Simulation summary

trigonal In2AlN2As (P3m1), at the lattice parameters of In2AlN2P; HISS; calculated band gap 0.00 eV
cubic AuZn3 (Pm-3m), at the lattice parameters of AuNi3; PET-OMat-S (machine-learned potential); lowest optical phonon at the zone centre (negative if imaginary) 123.7 cm⁻¹
orthorhombic ordered Cs0.5Rb1.5NiO2 (Amm2); DFT (LDA); net moment 0.40 μB/atom
monoclinic Y4Te3Se2S2 (C2); r2SCAN+D3(BJ)-ATM; mean electronic relative permittivity 7.445; long-wavelength refractive index (mean over directions) 2.729
rhombohedral LiRuBi2O6 (R3); DFT-PBEsol (remark: not the ground state); lowest optical phonon at the zone centre (negative if imaginary) 87.99 cm⁻¹
tetragonal SrTiPt (P4/nmm); DFT (LDA); volume 23.2 Å³/atom
tetragonal BaPt2Zn2 (I4/mmm), 3 GPa; MACE-MPA-0 (machine-learned potential) (remark: without LO-TO splitting); top optical phonon 160 cm-1
tetragonal YNi2Al (P4/mmm); PET-OMat-S (machine-learned potential); bulk modulus 100 GPa